Compound & Space group & Method & Remark & Formation energy [eV per atom] & measured \\
\hline
BiLiSe$_3$ & #167 & DFT-PBE & - & -0.24 & - \\
YPt2Si2 & I4/mmm & r²SCAN+D3(BJ)-ATM & doubtful: it includes the strain energy of another functional's geometry & -1.12 & - \\
CNTiV & #123 & PET-OMat-S (machine-learned potential) & - & -1.01 & - \\
Ge5Sn & P2/m & SevenNet-l3i5 (machine-learned potential) & - & 0.02 & - \\
As$_2$CdPb & #39 & PET-OMAD-S (machine-learned potential) & - & 0.11 & - \\
In$_2$Lu$_{12}$V$_3$ & #139 & DFT-PBE & - & -0.01 & - \\
Ge$_2$HfO$_6$Si & #123 & MACE-MPA-0 (machine-learned potential) & - & -2.02 & - \\
Lu$_2$Mn$_{12}$P$_7$ & #6 & DFT-PBE & - & -0.72 & - \\
Al$_3$B$_5$N$_8$ & #25 & DFT (LDA) & doubtful: it includes the strain energy of another functional's geometry & -1.16 & - \\
NbZr2GeO8 & Pmm2 & DFT-PBEsol & - & -2.75 & - \\
BGaN$_4$Y$_2$ & #8 & DFT-PBE & - & -0.85 & - \\
HfSn3S8 & R-3m & DFT-PBE & - & -0.62 & - \\
RuW & #227 & MACE-MPA-0 (machine-learned potential) & - & 0.15 & - \\
GeS$_4$Sb$_2$ & #160 & r²SCAN+rVV10 & doubtful: the reference from which the result counts may be unsound & -0.26 & - \\
Zn2SSe & Ima2 & PBEsol+D3(BJ) & - & -0.63 & - \\
Ga2Al2N3P & Cm & DFT-PBE & - & -0.57 & - \\
AgCu$_2$Ni & #3 & SevenNet-0 (machine-learned potential) & - & 0.16 & - \\
C$_6$Si$_5$Sn & #156 & DFT-PBEsol & doubtful: it includes the strain energy of another functional's geometry & 0.01 & - \\
GeSnO4 & P312 & MACE-MPA-0+D3(BJ) (machine-learned potential) & - & -1.61 & - \\
AlSb & - & PET-OMAD-S (machine-learned potential) & - & -0.12 & formation enthalpy -50.4 kJ/mol (298 K) \\
ordered Sn$_{0.25}$Si$_{0.75}$O$_2$ & #71 & DFT-r2SCAN & - & -2.50 & - \\
Hg$_4$S$_7$SeZn$_4$ & #156 & PET-OMat-S (machine-learned potential) & - & -0.43 & - \\
GeCO4 & Cc & PW91 & - & -1.14 & - \\
AlGa$_2$InO$_6$ & #146 & SevenNet-0 (machine-learned potential) & - & -2.05 & - \\